Calculated properties

Crystal & Space group & System & Method & E_vac − E_CBM [eV] \\
\hline
orthorhombic BaNb8O14 & Pbam & (110) surface, terminated by a half-occupied layer of Ba2O2, with Nb beneath, from the bulk band edges & r2SCAN & 3.31 \\
orthorhombic SrSc2Se4 & Pnma & (101) surface, Se-terminated, with ScSe, Se and Se beneath, from the bulk band edges & r2SCAN+rVV10 & 4.76 \\